DFT results

At the GGA-PBEsol level, Co3Ir4 (I4/mmm) (remark: doubtful) shows a formation energy of 0.05 eV per atom. According to GGA-PBEsol, Ni3CuAl2 (P3m1) has a formation energy of -0.19 eV per atom. At the MACE-MPA-0 (machine-learned potential) level, Mo3As (Pm-3n) shows a formation energy of 0.00 eV per atom. At the HSE level, Ti3Cr2 (R-3m) (remark: doubtful: it includes the strain energy of another functional's geometry) shows a formation energy of 0.40 eV per atom. At the AM05 level, Fe5Ga (P-3m1) (remark: doubtful: it includes the strain energy of another functional's geometry) shows a formation energy of -0.08 eV per atom. At the SevenNet-0 (machine-learned potential) level, Pb3SeSI2 (Cm) shows a formation energy of -0.67 eV per atom. According to SOGGA, Gd2Ni8PbGe (Immm) (remark: doubtful: it includes the strain energy of another functional's geometry) has a formation energy of -0.37 eV per atom. According to HSE, SrCd3Al2 (P6/mmm) has a formation energy of -0.12 eV per atom. According to GGA-PBEsol, ZrNb4N5 (C2/m) has a formation energy of -1.37 eV per atom. According to GGA-PBEsol, Pb3HgS2Se2 (R3m) has a formation energy of -0.41 eV per atom. According to GGA-PBEsol, BaTiS3 (P4mm) has a formation energy of -1.71 eV per atom. According to MACE-MPA-0 (machine-learned potential), MgNiPI (Pmm2) has a formation energy of -0.34 eV per atom.